Calculated properties

DFT-PBEsol predicts that RuW2NbO8 (Cmmm, No. 65) (under uniaxial strain of +4.5% in the [001] direction) has a longest O bond length in the first coordination shell of 2.092 Å and an average transverse strain of -1.405 %. PET-OMat-S (machine-learned potential) predicts that Mn3Co6Zn2Sb (P-3m1, No. 164) has an average volume per atom of 12.1 Å³ per atom.